An O atom (bonded to 3 In; 2.87 Å from the defect) at an O vacancy holding two H (charge 0; as two H on metals; the missing O was bonded to 2 In and 1 Ga; nearest metals In at 2.0 Å, Ga at 2.0 Å, In at 2.9 Å, Ga at 3.6 Å and Ga at 3.9 Å) in a-InGaZnO₄ was studied in r2SCAN (remark: such values missed their lab check; a learned potential made the glass; includes a lasting rearrangement of the glass; the sign means little, as η is near 1), where its C_Q(¹⁷O) equals -4.71 MHz and its quadrupole asymmetry parameter η equals 0.92.